{"compound": "TiMgBr6", "space_group": "R-3", "method": "HISS", "C13 [GPa]": 16.73, "C33 [GPa]": 60.79, "C44 [GPa]": 21.18, "Poisson's ratio (Voigt–Reuss–Hill average)": 0.198, "speed of sound (longitudinal, polycrystalline) [km/s]": 3.389, "polycrystalline shear wave velocity [km/s]": 2.080}
{"compound": "AlHgY2", "space_group": "P4/mmm", "method": "r²SCAN", "C13 [GPa]": 60.73, "C33 [GPa]": 93.36, "C44 [GPa]": 54.79, "Poisson's ratio (Voigt–Reuss–Hill average)": 0.282, "speed of sound (longitudinal, polycrystalline) [km/s]": 4.122, "polycrystalline shear wave velocity [km/s]": 2.270}